DFT results

Crystal & Symmetry & System & expt. & Functional & Result \\
\hline
VNbC2 & R-3m & - & - & DFT-r2SCAN & density ρ 6.89 g/cm3; formation energy with respect to competing phases 86 meV/atom; cohesive energy 7.11 eV/atom; Fermi-level density of states 0.40 per eV per atom \\
Tl2Au7Cu23 & I4/mmm & - & - & DFT-r2SCAN & density ρ 11.95 g/cm3; formation energy with respect to competing phases 41 meV/atom; cohesive energy 3.67 eV/atom; Fermi-level density of states 0.27 per eV per atom \\
Bi12GeO20 & I23 & - & density = 9.22 g/cm³ & DFT-r2SCAN & density ρ 9.10 g/cm3; formation energy with respect to competing phases -19 meV/atom; cohesive energy 4.03 eV/atom \\
Ga2MgGeO6 & R3 & - & - & DFT-r2SCAN & density ρ 5.75 g/cm3; formation energy with respect to competing phases 34 meV/atom; cohesive energy 5.02 eV/atom \\
Cd5Y2O8 & Immm & - & - & DFT-r2SCAN & density ρ 6.84 g/cm3; formation energy with respect to competing phases 134 meV/atom; cohesive energy 4.41 eV/atom \\
GaTeI & Pnnm & - & GaTeI (phase not stated): density = 4.75 g/cm³ & r2SCAN+rVV10 & density ρ 5.18 g/cm3; formation energy with respect to competing phases -29 meV/atom; cohesive energy 2.81 eV/atom \\
VTi3C3N & R3m & - & - & DFT-r2SCAN & density ρ 5.27 g/cm3; formation energy with respect to competing phases 23 meV/atom; cohesive energy 6.92 eV/atom; Fermi-level density of states 0.31 per eV per atom \\
Pd5Rh8Nb3 & C2/m & - & - & DFT-r2SCAN & density ρ 11.58 g/cm3; formation energy with respect to competing phases 40 meV/atom; cohesive energy 5.62 eV/atom; Fermi-level density of states 0.77 per eV per atom \\
TlNb2Ta9 & P4/nmm & without spin polarization & - & DFT-r2SCAN & density ρ 14.87 g/cm3; cohesive energy 7.16 eV/atom; Fermi-level density of states 1.105 per eV per atom \\
ThSiO4 & I41/a & - & ThSiO4 (tetragonal, I41/amd): density = 6.7 g/cm³ (298 K) & DFT-r2SCAN & density ρ 7.45 g/cm3; formation energy with respect to competing phases 44 meV/atom; cohesive energy 7.24 eV/atom \\
Mg2HfPd2 & I4/mmm & - & - & DFT-r2SCAN & density ρ 8.21 g/cm3; formation energy with respect to competing phases 16 meV/atom; cohesive energy 4.21 eV/atom; Fermi-level density of states 0.27 per eV per atom \\
LaBa3BC25F5 & P3 & - & - & DFT-r2SCAN & density ρ 3.87 g/cm3; formation energy with respect to competing phases 35 meV/atom; cohesive energy 6.96 eV/atom; Fermi-level density of states 0.19 per eV per atom \\
Ge3Mo4N3 & P63/mcm & - & - & DFT-r2SCAN & density ρ 8.13 g/cm3; cohesive energy 4.98 eV/atom; Fermi-level density of states 0.452 per eV per atom \\
AlGaSe3 & Pnma & - & - & r2SCAN+rVV10 & density ρ 4.64 g/cm3; formation energy with respect to competing phases 4 meV/atom; cohesive energy 3.82 eV/atom \\
GaMn5 & Cmmm & - & - & DFT-r2SCAN & density ρ 6.49 g/cm3; formation energy with respect to competing phases 10 meV/atom; cohesive energy 3.26 eV/atom; Fermi-level density of states 0.51 per eV per atom \\
AcI3 & P63/mmc & - & - & r2SCAN+rVV10 & density ρ 4.76 g/cm3; formation energy with respect to competing phases 172 meV/atom; cohesive energy 3.72 eV/atom \\
Tc5Al4Ge6 & I4 & - & - & DFT-r2SCAN & density ρ 8.06 g/cm3; formation energy with respect to competing phases 42 meV/atom; cohesive energy 4.96 eV/atom; Fermi-level density of states 0.32 per eV per atom \\
Cs3SeS4 & C2/m & - & - & r2SCAN+rVV10 & density ρ 3.47 g/cm3; formation energy with respect to competing phases 83 meV/atom; cohesive energy 3.05 eV/atom \\
Hg3ZnF4 & P21/c & - & - & r2SCAN+rVV10 & density ρ 9.62 g/cm3; formation energy with respect to competing phases 28 meV/atom; cohesive energy 2.58 eV/atom \\
Lu2Mn2B7C & Pmc21 & - & - & DFT-r2SCAN & density ρ 8.30 g/cm3; formation energy with respect to competing phases 38 meV/atom; cohesive energy 6.11 eV/atom; Fermi-level density of states 0.20 per eV per atom \\
Ta4MoC5 & P63/mmc & - & - & DFT-r2SCAN & density ρ 13.36 g/cm3; formation energy with respect to competing phases 45 meV/atom; cohesive energy 8.09 eV/atom; Fermi-level density of states 0.27 per eV per atom \\
NbTi4InO4Te2 & P4/mmm & - & - & DFT-PBEsol & density ρ 5.93 g/cm3; formation energy with respect to competing phases 79 meV/atom; Fermi-level density of states 0.39 per eV per atom \\
Zr3C2Sb & P63/mmc & - & - & DFT-r2SCAN & density ρ 7.11 g/cm3; formation energy with respect to competing phases -13 meV/atom; cohesive energy 6.76 eV/atom; Fermi-level density of states 0.36 per eV per atom \\
InRhNiMg & F-43m & - & - & DFT-r2SCAN & density ρ 8.31 g/cm3; cohesive energy 3.92 eV/atom; Fermi-level density of states 0.611 per eV per atom \\
SnPd4 & I4/m & - & - & DFT-r2SCAN & density ρ 11.47 g/cm3; formation energy with respect to competing phases 2 meV/atom; cohesive energy 4.34 eV/atom; Fermi-level density of states 0.44 per eV per atom \\
PbMgTeO6 & P-31c & - & - & DFT-r2SCAN & density ρ 7.12 g/cm3; formation energy with respect to competing phases 46 meV/atom; cohesive energy 4.15 eV/atom \\
SnTc2Mo7 & Cmcm & without spin polarization & - & r2SCAN+rVV10 & density ρ 10.15 g/cm3; cohesive energy 5.86 eV/atom; Fermi-level density of states 0.608 per eV per atom \\
Fe2NiAsTe2 & P63/mmc & - & - & DFT-r2SCAN & density ρ 7.59 g/cm3; formation energy with respect to competing phases 181 meV/atom; cohesive energy 3.57 eV/atom; Fermi-level density of states 0.61 per eV per atom \\
Sn2IrNi & Pnnm & - & - & r2SCAN+rVV10 & density ρ 11.13 g/cm3; formation energy with respect to competing phases -8 meV/atom; cohesive energy 5.14 eV/atom; Fermi-level density of states 0.42 per eV per atom \\
ZnGeO3 & R-3 & - & - & DFT-r2SCAN & density ρ 6.22 g/cm3; cohesive energy 4.51 eV/atom \\
Au2PtBa2 & Cmcm & - & - & DFT-r2SCAN & density ρ 9.86 g/cm3; formation energy with respect to competing phases 41 meV/atom; cohesive energy 4.13 eV/atom; Fermi-level density of states 0.26 per eV per atom \\
SrGd7Sc8HO15 & Cm & - & - & DFT-r2SCAN & density ρ 5.28 g/cm3; formation energy with respect to competing phases 128 meV/atom; cohesive energy 6.24 eV/atom \\